Calculated properties

| compound | space group | functional | ρ [g/cc] | energy above the convex hull of competing phases [meV/atom] | cohesive energy [eV atom⁻¹] | N(EF) [per eV per atom] |
|---|---|---|---|---|---|---|
| HfZrBeGe3Se | P4/nmm | DFT (r2SCAN) | 8.01 | 43 | 5.00 | 0.12 |
| Co2SiN3 | Cmc21 | DFT (r2SCAN) | 5.11 | 149 | 5.10 | 0.18 |